compound  method  remark  result
the gas-phase reaction Al(N(CH3)2)2(CH3) → AlH(N(CH3)2)(CH3) + CH3NCH2  rev-vdW-DF2//PBE0-D3(BJ)  the same calculation in ωB97M-V missed its lab check on main-group barriers; the saddle lies below the separated products  single-step activation enthalpy at 298 K 153.0 kJ mol⁻¹
gas-phase conversion of SiCl4 to SiCl3OOH via protonolysis by H2O2 with release of HCl  PBE0-D3(BJ)//ωB97X-D3(BJ)  the same calculation in ωB97M-V missed its lab check on activation energies  activation enthalpy at 298 K relative to the separated reactants on the singlet surface 91.4 kJ mol⁻¹